Calculated properties

SnAl2ZnN4 [Pm] was studied in SOGGA11, where its CBM effective mass equals 0.20 m0.